DFT results

With HSE06 on r²SCAN geometries, we obtain for an In atom (bonded to 6 O; 3.70 Å from the defect) at interstitial H (charge -1; as a hydroxyl; nearest metals Ga at 2.5 Å, Ga at 2.6 Å, In at 2.7 Å, In at 3.2 Å and Ga at 3.2 Å) in amorphous In-Ga oxide (In:Ga = 1:2) (remark: such values missed their lab check, which had only other elements; a learned potential made the glass; metals trap two of the electrons, and in HSE06 such forms are almost never as stable as charge +1) a ¹¹⁵In NQCC (C_Q) of -139 MHz.

Calculations on an In atom (bonded to 6 O; 3.87 Å from the defect) at an O vacancy with one H 6.8 Å away (charge +1; as H on metal; the missing O was bonded to 2 In, 1 Ga and 1 Zn; the metals nearest to the vacant site are Zn at 1.9 Å, In at 1.9 Å, Ga at 2.3 Å, In at 2.5 Å and In at 3.4 Å) in amorphous 3:2:1 indium-gallium-zinc oxide with HSE06 on r²SCAN geometries (remark: such values missed their lab check, which had only other elements; a learned potential made the glass; includes a lasting rearrangement of the glass) yield a ¹¹⁵In NQCC (C_Q) of -242 MHz.

Calculations on an In atom (bonded to 7 O at 2.15 to 2.46 Å) in amorphous In-Ga oxide (In:Ga = 3:1) (defect-free, quenched sample 7) with LAK on r²SCAN geometries (remark: such values missed their lab check, which had only other elements; a learned potential made the glass) yield a ¹¹⁵In NQCC (C_Q) of 148 MHz.

With HSE06 on r²SCAN geometries, we obtain for an In atom (bonded to 6 O; to 5 O without the defect; 2.88 Å from the defect) at interstitial H (charge +1; as a hydroxyl; nearest metals Zn at 2.5 Å, Zn at 2.5 Å, Zn at 2.7 Å, Zn at 2.7 Å and In at 2.8 Å) in amorphous indium-zinc oxide (1:2 In:Zn) (remark: such values missed their lab check, which had only other elements; a learned potential made the glass) a ¹¹⁵In NQCC (C_Q) of 276 MHz.

With LAK on r²SCAN geometries, we obtain for an In atom (bonded to 6 O at 2.08 to 2.29 Å) in amorphous 4:1:1 indium-gallium-zinc oxide (defect-free quenched configuration #5) (remark: such values missed their lab check, which had only other elements; a learned potential made the glass) a ¹¹⁵In NQCC (C_Q) of -121 MHz.

Calculations on an In atom (with a share of the trapped electrons; neighbours O at 2.14, 2.23, 2.23 and 2.54 Å; nearest metal Ga at 2.80 Å; 1.75 Å from the defect) at an O vacancy with one H 2.1 Å away (charge -1; as H on metal; the missing O was bonded to 2 In and 1 Ga; the metals nearest to the vacant site are Ga at 1.5 Å, In at 1.7 Å, In at 2.3 Å, Ga at 3.8 Å and In at 3.9 Å) in amorphous 2:1:1 indium-gallium-zinc oxide with LAK on r²SCAN geometries (remark: such values missed their lab check, which had only other elements; a learned potential made the glass; metals trap two of the electrons, and in HSE06 such forms are almost never as stable as charge +1) yield a ¹¹⁵In NQCC (C_Q) of -378 MHz and an electric-field-gradient (EFG) asymmetry η of 0.31.

With LAK on r²SCAN geometries, we obtain for an In atom (neighbours O at 2.00, 2.04, 2.06 and 2.18 Å; nearest metal In at 3.30 Å; 2.56 Å from the defect) at interstitial H (charge +1; as a hydroxyl; nearest metals Zn at 2.4 Å, Zn at 2.4 Å, In at 2.6 Å, Ga at 2.7 Å and In at 2.9 Å) in amorphous 5:1:6 indium-gallium-zinc oxide (remark: such values missed their lab check, which had only other elements; a learned potential made the glass) a ¹¹⁵In NQCC (C_Q) of 338 MHz and an electric-field-gradient (EFG) asymmetry η of 0.68.

Calculations on an In atom (bonded to 5 O; 3.43 Å from the defect) at an O vacancy holding one H (charge +1; as H on metal; the missing O was bonded to 3 In; nearest metals In at 2.0 Å, In at 2.3 Å, In at 3.4 Å, In at 3.6 Å and In at 3.8 Å) in amorphous In-Zn oxide (In:Zn = 2:1) with LAK on r²SCAN geometries (remark: such values missed their lab check, which had only other elements; a learned potential made the glass) yield a ¹¹⁵In NQCC (C_Q) of 116 MHz.

Calculations on an In atom (bonded to 5 O; 3.41 Å from the defect) at an O vacancy holding one H (charge -1; as H on metal; the missing O was bonded to 1 In, 2 Ga and 1 Zn; nearest metals Ga at 1.5 Å, Zn at 1.7 Å, In at 2.4 Å, Ga at 2.5 Å and Ga at 2.9 Å) in a-InGaZnO4 with LAK on r²SCAN geometries (remark: such values missed their lab check, which had only other elements; a learned potential made the glass; it may ionize in a larger cell; metals trap two of the electrons, and in HSE06 such forms are almost never as stable as charge +1) yield a ¹¹⁵In NQCC (C_Q) of 271 MHz.

Calculations on an In atom (bonded to 5 O; 2.65 Å from the defect) at an O vacancy (charge 0; the missing O was bonded to 3 In and 1 Zn; nearest metals In at 2.0 Å, In at 2.1 Å, Zn at 2.5 Å, In at 2.7 Å and Zn at 2.9 Å) in amorphous 3:1:1 indium-gallium-zinc oxide with r²SCAN (remark: such values missed their lab check, which had only other elements; a learned potential made the glass; it may ionize in a larger cell) yield a ¹¹⁵In NQCC (C_Q) of -287 MHz and an electric-field-gradient (EFG) asymmetry η of 0.09.

Calculations on an In atom (with a share of the trapped electrons; neighbours O at 2.09, 2.16, 2.31 and 2.54 Å; nearest metal In at 2.83 Å; 4.63 Å from the defect) at interstitial H (charge -1; as a hydroxyl; nearest metals In at 2.6 Å, Ga at 2.6 Å, In at 2.7 Å, Ga at 2.8 Å and In at 2.8 Å) in amorphous 2:3:1 indium-gallium-zinc oxide with HSE06 on r²SCAN geometries (remark: such values missed their lab check, which had only other elements; a learned potential made the glass; metals trap two of the electrons, and in HSE06 such forms are almost never as stable as charge +1; includes a lasting rearrangement of the glass) yield a ¹¹⁵In NQCC (C_Q) of 291 MHz and an electric-field-gradient (EFG) asymmetry η of 0.66.

With HSE06 on r²SCAN geometries, we obtain for an In atom (bonded to 5 O and 1 H; to 6 O without the defect; 1.96 Å from the defect) at an O vacancy holding two H (charge 0; as two H on metals; the missing O was bonded to 3 In and 1 Zn; nearest metals In at 2.0 Å, Zn at 2.1 Å, In at 2.2 Å, In at 2.3 Å and Zn at 3.6 Å) in amorphous 2:1:2 indium-gallium-zinc oxide (remark: such values missed their lab check, which had only other elements; a learned potential made the glass) a ¹¹⁵In NQCC (C_Q) of 214 MHz.

With r²SCAN, we obtain for an In atom (bonded to 5 O; 3.65 Å from the defect) at interstitial H (charge -1; as a hydroxyl; nearest metals In at 2.8 Å, In at 2.9 Å, Ga at 2.9 Å, In at 3.0 Å and In at 3.1 Å) in amorphous indium-gallium oxide (2:1 In:Ga) (remark: such values missed their lab check, which had only other elements; a learned potential made the glass; metals trap two of the electrons, and in HSE06 such forms are almost never as stable as charge +1; includes a lasting rearrangement of the glass) a ¹¹⁵In NQCC (C_Q) of 259 MHz and an electric-field-gradient (EFG) asymmetry η of 0.87.

Calculations on an In atom (bonded to 5 O at 2.02 to 2.21 Å) in amorphous In-Zn oxide (In:Zn = 5:1) (defect-free, quenched sample 7) with r²SCAN with semicore states (remark: such values missed their lab check, which had only other elements; a learned potential made the glass) yield a ¹¹⁵In NQCC (C_Q) of -139 MHz.

With HSE06 on r²SCAN geometries, we obtain for an In atom (bonded to 5 O; 3.99 Å from the defect) at interstitial H (charge -1; as H on metal; nearest metals Zn at 1.7 Å, Zn at 1.7 Å, Zn at 2.6 Å, In at 2.6 Å and In at 3.3 Å) in amorphous indium-zinc oxide (1:5 In:Zn) (remark: such values missed their lab check, which had only other elements; a learned potential made the glass; usually not the lowest form at this charge) a ¹¹⁵In NQCC (C_Q) of 191 MHz.

Calculations on an In atom (bonded to 6 O; 3.95 Å from the defect) at an O vacancy with one H 3.1 Å away (charge -1; as H on metal; the missing O was bonded to 3 Ga; the metals nearest to the vacant site are Ga at 1.6 Å, Ga at 2.3 Å, Ga at 2.6 Å, Ga at 3.0 Å and Zn at 3.2 Å) in amorphous 1:4:1 indium-gallium-zinc oxide with HSE06 on r²SCAN geometries (remark: such values missed their lab check, which had only other elements; a learned potential made the glass; it may ionize in a larger cell; metals trap two of the electrons, and in HSE06 such forms are almost never as stable as charge +1; includes a lasting rearrangement of the glass) yield a ¹¹⁵In NQCC (C_Q) of 346 MHz.

Calculations on an In atom (bonded to 5 O and 1 H; to 5 O without the defect; 1.90 Å from the defect) at an O vacancy holding one H (charge +1; as H on metal; the missing O was bonded to 4 In; nearest metals In at 1.9 Å, In at 2.2 Å, In at 2.2 Å, In at 2.7 Å and In at 3.4 Å) in amorphous In2O3 with LAK on r²SCAN geometries (remark: such values missed their lab check, which had only other elements; a learned potential made the glass) yield a ¹¹⁵In NQCC (C_Q) of -168 MHz.

With LAK on r²SCAN geometries, we obtain for an In atom (with a share of the trapped electrons; neighbours O at 2.19, 2.23, 2.27 and 2.29 Å; nearest metal In at 3.10 Å; 3.23 Å from the defect) at interstitial H (charge -1; as a hydroxyl; nearest metals In at 2.7 Å, In at 2.8 Å, Zn at 2.9 Å, In at 3.2 Å and In at 3.3 Å) in amorphous In-Ga-Zn oxide (In:Ga:Zn = 10:1:1) (remark: such values missed their lab check, which had only other elements; a learned potential made the glass; it may ionize in a larger cell; metals trap two of the electrons, and in HSE06 such forms are almost never as stable as charge +1) a ¹¹⁵In NQCC (C_Q) of 271 MHz and an electric-field-gradient (EFG) asymmetry η of 0.69.

Calculations on an In atom (bonded to 6 O; 3.60 Å from the defect) at an O vacancy holding one H (charge +1; as H on metal; the missing O was bonded to 3 In and 1 Zn; nearest metals Zn at 1.8 Å, In at 2.2 Å, In at 2.3 Å, In at 2.8 Å and In at 2.9 Å) in amorphous indium-zinc oxide (1:1 In:Zn) with LAK on r²SCAN geometries (remark: such values missed their lab check, which had only other elements; a learned potential made the glass) yield a ¹¹⁵In NQCC (C_Q) of 229 MHz.

Calculations on an In atom (neighbours O at 2.04, 2.10, 2.10, 2.21, 2.30 and 2.32 Å; nearest metal Ga at 2.85 Å; 3.93 Å from the defect) at an O vacancy (charge +2; the missing O was bonded to 1 In and 2 Ga; nearest metals Ga at 1.7 Å, Ga at 1.8 Å, In at 2.1 Å, Ga at 2.9 Å and Ga at 3.2 Å) in amorphous In-Ga oxide (In:Ga = 1:1) with HSE06 on r²SCAN geometries (remark: such values missed their lab check, which had only other elements; a learned potential made the glass; includes a lasting rearrangement of the glass) yield a ¹¹⁵In NQCC (C_Q) of 252 MHz and an electric-field-gradient (EFG) asymmetry η of 0.55.

With r²SCAN with semicore states, we obtain for an In atom (bonded to 6 O at 2.04 to 2.41 Å) in amorphous 1:2:1 indium-gallium-zinc oxide (defect-free quenched configuration #8) (remark: such values missed their lab check, which had only other elements; a learned potential made the glass) a ¹¹⁵In NQCC (C_Q) of -333 MHz.